1. Ta(NMe2)5 adsorbed on aminated monoclinic HfO2(001), with 3.8 bridging NH2 and 3.8 bridging OH per nm², coverage 0.95 per nm², intact: r2SCAN+rVV10 (remark: the surface is metastable, as it has a lower form) Bader charge on the adsorbate (net, positive for electron loss) 0.00 e, adsorption-induced vacuum level shift -0.34 eV
2. CH3CH2CHC* → CH3CHCHC* + H* on the Si-terminated (10-11) surface of hexagonal MoSi2: optB88-vdW//rev-vdW-DF2 (remark: the same calculation in rev-vdW-DF2 missed its lab check) ETS − EIS, with the adsorbed reactant as initial state 1.34 eV
3. 3C-SiC [F-43m], Mo on Si's site, 3C polytype, charge +1, spin 1/2, about D2d symmetry, nucleus: Si with 4 C at 1.88 to 1.89 Å, 4.36 Å from the atom with the most spin, mean of 4 alike: DFT-HSE06 Voronoi spin population of the atom 0.000 electrons
4. SiH2Cl2 adsorbed on bare Cu(110), coverage 0.93 per nm², intact: rev-vdW-DF2 (remark: at best metastable, as a reacted form is lower in r2SCAN+rVV10) shortest Si_ads–Cu_surf bond distance 2.42 Å
5. rock-salt magnesia, defect pair of N at the O position and the Mg vacancy, charge -1, spin 1, about C2v symmetry, nucleus: N with 5 Mg at 2.19 to 2.24 Å, part of the defect and with the most spin: DD-PBE0 on HSE06 geometries isotropic ¹⁴N hfcc 14.7 MHz, axial part b of the ¹⁴N hyperfine interaction (A∥ = a_iso + 2b) -20.2 MHz, ¹⁴N NQCC -7.56 MHz, Voronoi spin population of the atom 1.676 electrons
6. amorphous In-Ga-Zn oxide (In:Ga:Zn = 4:1:1), In atom (bonded to 6 O at 2.05 to 2.46 Å), defect-free, quenched sample 6: DFT-r2SCAN (remark: such values missed their lab check, which had only other elements; a learned potential made the glass) ¹¹⁵In NMR quadrupolar coupling parameter C_Q 218 MHz, quadrupolar asymmetry parameter ηQ 0.79
7. bare (001)-oriented monoclinic ZrO2 surface, ordered monolayer of the carboxylic acid C7H6O2 (R-COOH → RCOO* + H*, R = phenyl, H* on a surface anion), 3.73 molecules per nm², 1 per cell: optB88-vdW on rev-vdW-DF2 geometries (remark: this kind of calculation missed its lab check; such changes were mostly too negative; the surface may rebuild to a lower form; includes a rearrangement of the surface) coating-induced vacuum level shift without band bending -1.99 eV
8. β-ZrF4 (100) facet, ligand transfer F* + AlCl(CH3)2 → Cl* + AlF(CH3)2, which hands Cl to a top Zr atom (originally bonded to 6 F), 1.54 nm² cell: HSE06-D3(BJ)//r2SCAN+rVV10 (remark: r2SCAN+rVV10 missed its lab check on barriers; a higher saddle may lie on the way; a lower path may exist; a more strongly bound state lies off this path) effective barrier including desorption, defined as the largest rise from any state to a later state 1.73 eV
9. Ga2Se2Te monolayer, α-In2Se3 structure, selenium-gallium-tellurium-gallium-selenium from the bottom, relaxed from a polar start, fourfold metal below and sixfold above: DFT (LDA) (remark: not checked against measurements; the polar form is unstable; another form is lower than the polar one) in-plane lattice parameter a 3.790 Å
10. IGZO [P2/m], defect pair of N at the O position and Sn at the In position, with its cations ordered, on the In site with 6 O neighbours at a mean 2.19 Å and the O site with 1 Ga + 3 In neighbours at a mean 2.15 Å, net spin 1 μB at charge +1 and 0 μB at charge 0: DD-r2SCAN (remark: the pair isn't bound at some charges) ΔQ (+1/0) 2.96 amu^½ Å, maximum atomic displacement between charge states +1 and 0 0.17 Å
11. In-Ga-Zn oxide (amorphous, 3:1:1 metal atomic ratio), O atom (bonded to 3 In; 2.39 Å from the defect) at interstitial H (charge -1; as H on metal; nearest metals Zn at 1.9 Å, In at 1.9 Å, In at 2.1 Å, In at 3.1 Å and In at 3.2 Å): HSE06 on r2SCAN geometries (remark: such values missed their lab check; a learned potential made the glass; usually not the lowest form at this charge; includes a lasting rearrangement of the glass) oxygen-17 quadrupolar coupling C_Q 6.05 MHz
12. gas-phase silylation reaction ZrF4 + SiH2Cl2 → Zr(SiHCl2)F3 + HF: transition-state theory with Eckart tunneling on ωB97M-V//ωB97X-D3(BJ) (remark: not checked against measurements) log10 k_HPL at 100 °C (k in cm³/molecule/s) -42.5, log10 k_HPL at 200 °C (k in cm³/molecule/s) -36.4, log10 k_HPL at 300 °C (k in cm³/molecule/s) -32.5, log10 k_HPL at 400 °C (k in cm³/molecule/s) -29.7